Simulation summary

compound & symmetry & system & theory & chemical ordering energy predicted by a machine learning interatomic potential [meV/atom] \\
\hline
WReTe$_{2}$ & Pm, No. 6 & pair: Re W & a learned potential, in random cells that it relaxed and DFT didn't & 9 \\
LiSrAuSnP & P4/nmm & pair: Au Li & a learned potential, in random cells that it relaxed and DFT didn't & 91 \\
Li$_{2}$BeSi & R$\bar{3}$m, No. 166 & pair: Be Si & a learned potential, in random cells that it relaxed and DFT didn't & 126 \\
Bi$_{2}$InS$_{4}$Cl & C2/m, No. 12 & pair: Cl S & a learned potential, in random cells that it relaxed and DFT didn't & 80 \\
Zr$_{3}$Nb$_{6}$Ge$_{2}$C$_{7}$ & R$\bar{3}$m, No. 166 & pair: Nb Zr & a learned potential, in random cells that it relaxed and DFT didn't & 10 \\
NaGa2Al2 & I4/mmm & pair: Al Ga & a learned potential, in random cells that it relaxed and DFT didn't & 50 \\
Ga2Li2PdZn & P-3m1, No. 164 & pair: Ga Zn & a learned potential, in random cells that it relaxed and DFT didn't & 11 \\